DFT results

Q: What does PET-MAD-S 1.6 (machine-learned potential) give for GaAl5P3As3 (space group Cm)?
A: The elastic Debye temperature is 427.0 K.

Task: estimate the GGA-PBE result for monoclinic ZrO2 (space group P2_1/c).
Answer: elastic Debye temperature 565.6 K

Q: What does DFT-LDA give for HfTiN2 (space group P4/mmm)?
A: The elastic Debye temperature is 654.8 K.

Q: What does PET-OMat-S (machine-learned potential) give for In3P2As (space group Imm2)?
A: The elastic Debye temperature is 270.4 K.

Q: What does GGA-PBEsol give for Cd2SSe (space group P-4m2)?
A: The elastic Debye temperature is 198.8 K.

When Nb0.5Mo0.5 (alloy, bcc, Im-3m) is measured, the Debye temperature is 380 K (calorimetric).
Q: What does MACE-MPA-0 (machine-learned potential) give for NbMo (space group Cmmm)?
A: The elastic Debye temperature is 373.3 K.

Task: estimate the r2SCAN meta-GGA result for In4P2AsSb (space group Pm) (remark: doubtful).
Answer: elastic Debye temperature 249.6 K

Task: estimate the GGA-PBEsol result for InGaAlN3 (space group P3m1).
Answer: elastic Debye temperature 547.2 K

Experiment gives ZnO (P63mc) a Debye temperature of 416 K.
Q: What does PET-MAD-S 1.6+D3(BJ) (machine-learned potential) give for ZnO (space group P42/mnm)?
A: The elastic Debye temperature is 356.6 K.

Q: What does GGA-PBEsol give for RbMnH3 (space group Pm-3m)?
A: The elastic Debye temperature is 420.3 K.

Task: estimate the GGA-PBE result for Sn3Si2C (space group I-4m2).
Answer: elastic Debye temperature 334.0 K

Q: What does GGA-PBEsol give for BaMgS2 (space group R-3m)?
A: The elastic Debye temperature is 300.1 K.

Task: estimate the GGA-PBEsol result for NbTaW2 (space group P4/mmm).
Answer: elastic Debye temperature 300.5 K

Q: What does PET-MAD-S 1.6 (machine-learned potential) give for In3GaAsSb3 (space group Pmm2)?
A: The elastic Debye temperature is 217.0 K.

Q: What does GGA-PBE give for Al2AsP (space group P-4m2)?
A: The elastic Debye temperature is 449.6 K.

Task: estimate the DFT-LDA result for Si5Ge3Sn2 (space group R3m).
Answer: elastic Debye temperature 337.0 K

Task: estimate the PET-OMat-S (machine-learned potential) result for Ba2FeSnO6 (space group Fm-3m).
Answer: elastic Debye temperature 425.8 K

Task: estimate the GGA-PBEsol result for BaSrH4 (space group P4/mmm).
Answer: elastic Debye temperature 309.2 K

Task: estimate the MACE-MPA-0 (machine-learned potential) result for ScNbP2 (space group Pmc2_1).
Answer: elastic Debye temperature 433.4 K

Q: What does GGA-PBEsol give for PbSrZr2O6 (space group Cmmm)?
A: The elastic Debye temperature is 494.4 K.

Q: What does MACE-MPA-0+D3(BJ) (machine-learned potential) give for CuTaO3 (space group R-3c)?
A: The elastic Debye temperature is 424.1 K.

Q: What does GGA-PBEsol give for In2NbSbO8 (space group Cm)?
A: The elastic Debye temperature is 351.9 K.

Task: estimate the GGA-PBEsol result for LuHgSn (space group F-43m).
Answer: elastic Debye temperature 51.84 K

Task: estimate the MACE-MPA-0 (machine-learned potential) result for Ga2AlNAs2 (space group Pm).
Answer: elastic Debye temperature 323.9 K